Ti$_{12}$Al$_3$Sn (Pmmm) was studied in r²SCAN, where its number of 5p electrons per tin atom in filled states equals 3.4 and its normalized first moment of the occupied Sn 5p projected density of states about E$_F$ equals -3.04 eV. Sr$_3$Ir$_4$Ga$_2$ (C2/m) was studied in r²SCAN, where its number of 5d electrons per iridium atom in filled states equals 8.2, its normalized first moment of the occupied Ir 5d projected density of states about E$_F$ equals -2.78 eV, its number of 4s electrons per gallium atom in filled states equals 1.4, its normalized first moment of the occupied Ga 4s projected density of states about E$_F$ equals -7.11 eV, its number of 4p electrons per gallium atom in filled states equals 2.5 and its normalized first moment of the occupied Ga 4p projected density of states about E$_F$ equals -3.28 eV. Ta2Ru5P (Pbam) was studied in r²SCAN, where its reflectance at a wavelength of 450 nm equals 56 %, its reflectance at a wavelength of 550 nm equals 52 %, its reflectance at a wavelength of 633 nm equals 53 % and its reflectance at a wavelength of 650 nm equals 53 %. Rb2SmInI6 (R3) was studied in r²SCAN+rVV10, where its electron effective mass m$_n$* (density of states) equals 2.0 m_0, its N$_C$ (300 K) equals 7.2e+19 per cm³, its ΔE to next CB equals 0.19 eV, its valence-band hole effective mass equals 1.1 m_0, its density of states effective mass of holes equals 1.9 m_0 and its effective density of states at the valence band edge at 300 K equals 6.5e+19 per cm³. Ti$_2$SnS$_4$ (C2/m) was studied in r²SCAN, where its shear modulus of elasticity equals 26.9 GPa, its modulus of elasticity in tension equals 69.3 GPa, its transverse contraction ratio equals 0.29, its mass density equals 3.84 g/cm³, its hydrostatic bulk modulus equals 52.4 GPa and its A^U equals 3.0. Within r²SCAN, BaNd$_2$BeO$_5$ (P2$_1$/c) is found to have a b-axis hole effective mass of 1.5 m_0, a m$_h$* along c of 3.3 m_0 and a hole effective mass along a of 3.8 m_0. GdNbO4 (P2/c) was studied in r²SCAN shifted to the HSE06 gap, where its refractive index extrapolated to infinite wavelength equals 2.13, its high-frequency relative permittivity equals 4.52, its RI at 589 nm equals 2.17, its zero-frequency electronic birefringence Δn(0) equals 0.129, its birefringence Δn at 589 nm equals 0.141 and its Abbe value equals 36. NiSnTe (Pmn2$_1$) was studied in r²SCAN, where its K$_0$ equals 86 GPa. Ti2MoMn (P4/mmm) was studied in r²SCAN, where its reflectance at a wavelength of 450 nm equals 51 %, its reflectance at a wavelength of 550 nm equals 57 %, its reflectance at a wavelength of 633 nm equals 60 % and its reflectance at a wavelength of 650 nm equals 61 %. Within r²SCAN+U, Li5Ni3Ti2O10 (P-1) is found to have a net magnetization of 0.25 μB/atom. LaIrB (Cmce) was studied in r²SCAN, where its number of 5d electrons per lanthanum atom in filled states equals 2.0, its normalized first moment of the occupied La 5d projected density of states about E$_F$ equals -2.63 eV, its number of 4f electrons per lanthanum atom in filled states equals 0.2, its normalized first moment of the occupied La 4f projected density of states about E$_F$ equals -2.08 eV, its number of 5d electrons per iridium atom in filled states equals 7.8 and its normalized first moment of the occupied Ir 5d projected density of states about E$_F$ equals -3.28 eV. Within r²SCAN+U+rVV10, VCl$_4$ (P$\bar{1}$) is found to have a calculated minimum direct band gap of 0.75 eV. Tl$_2$HfSe$_3$ (P2$_1$/m) was studied in r²SCAN+rVV10, where its Pugh's ductility index (B/G) equals 1.93, its speed of longitudinal sound waves equals 2.68 km/s, its sound velocity v$_T$ (shear mode) equals 1.48 km/s, its Debye sound velocity v$_D$ equals 1.65 km/s, its θ$_{Debye}$ equals 163 K and its κ$_L$,min equals 0.34 W/(m K). SrAg$_3$Zn$_2$ (Cmcm) was studied in r²SCAN, where its average Bader volume per Sr atom equals 21.2 Å^3, its average Bader volume per Ag atom equals 23.5 Å^3 and its average Bader volume per Zn atom equals 17.0 Å^3. CoTiF$_6$ (C2/m) was studied in r²SCAN+U, where its mass density equals 3.32 g/cm³. K$_3$MoN$_3$ (Cmcm) was studied in r²SCAN, where its r2SCAN band gap without spin-orbit coupling equals 1.60 eV.